First-principles data

| Formula | Space group | Case | Theory | rms displacement u_rms of atoms from their lattice sites [angstrom] | Largest principal strain against the perfect crystal at equal volume (in any cell, uncertain by up to 2 points) [%] |
|---|---|---|---|---|---|
| Al3Lu | Pm-3m | antisite disorder, long-range order parameter 0.74, where 1 is ordered and 0 random | PBEsol | 0.20 | 0.9 |